First-principles data

## IrB2 (space group P63/mmc)
r²SCAN+rVV10 results
net magnetic moment μ: 0.0 μ_B/atom